First-principles data

Q: What does GGA-PBEsol give for an ordered substitutional alloy with S occupying 1/16 of the Ge sites in Ge [Fd3̄m] (F4̄3m Ge₁₅S cell, zero net charge, (111)[112̄] shear deformation with all other strains free to relax) (remark: not checked against measurements; earlier instabilities weren't tested)?
A: The relative change in ideal shear strength τ_max vs. the pure host is -32.1 %.